Al2LiPd (Fm-3m) | PBEsol | net magnetic moment 0.00 μB per atom
Ge5O24TiZn12 (P1) | r2SCANh | net magnetic moment 0.00 μB per atom
SSb2Se2 (R-3m) | rev-vdW-DF2 | net magnetic moment 0.00 μB per atom
Nb3Tc2 (P4/mmm) | r2SCAN | net magnetic moment 0.00 μB per atom
AsHgLiO4 (Pnma) | optB86b-vdW | net magnetic moment 0.00 μB per atom
Se4Sr3Zn (P-43m) | r2SCAN+rVV10 | net magnetic moment 0.00 μB per atom
MgPd3 (I4/mmm) | BEEF-vdW | net magnetic moment 0.00 μB per atom
Mg2Rh3Si (P63/mmc) | r2SCAN | net magnetic moment 0.00 μB per atom
CaCoO12P3Ti (R3c) | r2SCAN+U | net magnetic moment 0.00 μB per atom
FeGa8O28Si7 (P1) | PBE0 (remark: the magnetic order is undecided) | net magnetic moment 0.09 μB per atom
Fe4Ge7Sc4 (I4/mmm) | r2SCAN | net magnetic moment 0.00 μB per atom
Co14Al (P42/mnm) | r2SCAN | net magnetic moment 1.68 μB per atom
Br3CsIn2 (Pmc2_1) | r2SCAN+rVV10 | net magnetic moment 0.00 μB per atom
Al2Ir3Ta (P4/mmm) | r2SCAN | net magnetic moment 0.00 μB per atom
GeLuTa (P4/nmm) | r2SCAN | net magnetic moment 0.20 μB per atom
GeO5Sc2 (C2/c) | r2SCAN | net magnetic moment 0.00 μB per atom
GaMg7O16V8 (P-1) | r2SCANh | net magnetic moment 0.03 μB per atom
HfTi3N4 (Cmmm) | LDA | net magnetic moment 0.00 μB per atom
Al8PdSc2 (P4/mmm) | LDA | net magnetic moment 0.00 μB per atom
CuK5O2S (P4/mmm) | r2SCAN+rVV10 | net magnetic moment 0.00 μB per atom
As7Bi24PtS48 (P1) | r2SCAN+rVV10 (remark: the magnetic order is undecided) | net magnetic moment 0.01 μB per atom
AlGa2Mn5 (I4/mmm) | r2SCAN | net magnetic moment 0.00 μB per atom
CaY2BeO5 (P21/c) | r2SCAN | net magnetic moment 0.00 μB per atom
AgO4PZn (P6_3) | r2SCAN | net magnetic moment 0.00 μB per atom